Computed values

According to optB86b-vdW on r2SCAN geometries, Hf migration by the vacancy mechanism in Ta (Im-3m) (on Ta's site, paired with a vacancy of Ta) (remark: the same calculation in r2SCAN missed its lab check on differences between solutes) has a diffusion activation energy at the equilibrium vacancy concentration of 3.60 eV and an extrinsic diffusion activation energy (fixed vacancy concentration) of 0.41 eV.
According to HSE06-D3(BJ)//r2SCAN+rVV10, the etch step SF4(g) → F (on 1 Ge) + SF3 (on 1 O) (SF4 breaking its S-F bond) on bare rutile GeO2(110) (1.07 nm² cell) (remark: sensitive to the slab's thickness) has a calculated HOMO–LUMO gap of the thin slab before the step, including surface states of 3.49 eV, a highest occupied level of the slab relative to the vacuum level before reaction of -9.18 eV, an energy of the lowest unoccupied state of the initial slab, referenced to vacuum of -5.68 eV and a calculated gap between the highest occupied and lowest unoccupied levels of the thin slab with adsorbed products, including surface states of 3.55 eV.
According to r²SCAN, a Zn atom (bonded to 4 O; 3.69 Å from the defect) at an O vacancy (charge +2; the missing O was bonded to 2 In and 1 Ga; nearest metals Ga at 2.3 Å, In at 2.5 Å, Zn at 2.6 Å, In at 2.9 Å and Zn at 3.2 Å) in amorphous phase of InGaZnO4 (3 K/ps quench) (remark: such values missed their lab check; a learned potential made the glass; includes a lasting rearrangement of the glass) has an electric quadrupole interaction constant C_Q(⁶⁷Zn) of 19.3 MHz and a quadrupolar asymmetry parameter ηQ of 0.77.
According to ωB97X-V, an intermediate complex in the ligand exchange WHCl4 + BH3 → WH2Cl3 + BH2Cl in the gas phase (doublet, with both the old and the new bonds, off the path) has a W···B separation in the additional bonding contact between the reactants of 2.64 Å, a Mayer bond order for the additional inter-reactant W-B bond of 0.20, a Σq_Hirshfeld (atoms of reactant 1) of 0.15 e and a fragment spin population of reactant 1 of 1.00.
According to r2SCAN-D4//ωB97X-D3(BJ), an intermediate of the gas-phase ligand exchange Ta((CH3)3CN)(N(CH3)2)3 + SiH2I2 → Ta((CH3)3CN)(N(CH3)2)2I + SiH2IN(CH3)2 (total spin 0, having both the existing and the new bonds) (remark: not checked against measurements) has a relative enthalpy at 298 K (vs. separated reactants) of -28.9 kJ mol⁻¹.
According to HSE, a complex of Si at the Al position and a missing Al atom in wurtzite aluminium nitride (P63mc, #186) (charge 0, spin 1, about C1 symmetry, nucleus: Al with 4 N at 1.87 to 1.89 Å, 3.79 Å from the atom with the most spin, mean of 2 alike) (remark: the isotropic part lacks core polarization) has an a_iso(²⁷Al) of -14.0 MHz and an axial part b of the aluminum-27 hyperfine interaction (A∥ = A_iso + 2b) of 0.55 MHz.
According to r2SCAN (VASP), Tl on B's site at the coherent twin boundary on (111) in boron monophosphide (BP) (F-43m, #216) (rotation twin, charge state 0, relative to the same site in the bulk) (remark: not checked against measurements) has a segregation energy E_seg (negative if favourable) in locally hexagonal stacking, 1.0 Å from the fault centre on the anion-face side of -0.242 eV, a site energy at 1.6 Å from the fault center toward the cation face (cubic stacking) of -0.145 eV, a segregation energy E_seg (negative if favorable) in locally cubic stacking, 3.6 Å from the fault center on the anion-face side of 0.063 eV, a site energy at 4.3 Å from the fault center toward the cation face (cubic stacking) of 0.013 eV and a site energy at 6.9 Å from the fault center toward the cation face (cubic stacking) of 0.002 eV.
According to rev-vdW-DF2, an ordered monolayer of the amine C8H19N (R-NH2 → RNH2*, R = octyl) on bare θ-TaN(0001), ending in Ta (3.84 molecules per nm², 2 per cell) has a count of tail torsion angles in the gauche state of 0 per cell, a mean molecule–substrate bond count of 1 per molecule and a mean d(N_mol–Ta_surf) of 2.33 Å.